First-principles data

We ran DFT (r2SCAN) on an O atom (bonded to 1 In, 1 Ga and 1 Zn; 1.62 Å from the defect) at interstitial H (charge -1; as a hydroxyl; nearest metals In at 2.6 Å, Zn at 2.6 Å, Ga at 2.7 Å, In at 2.7 Å and In at 2.7 Å) in amorphous InGaZnO4 (remark: not checked against measurements; a learned potential made the glass; metals trap two of the electrons, and in HSE06 such forms are almost never as stable as charge +1; without the cell's charged background, about 0.2 eV higher per unit of positive charge; with the core hole its sign may differ) and found that its initial-state O 1s binding energy relative to the average for oxygen in the defect-free film is -0.31 eV and its initial-state O 1s core-level shift (CLS) from the same atom's binding energy in the pristine structure is -0.01 eV.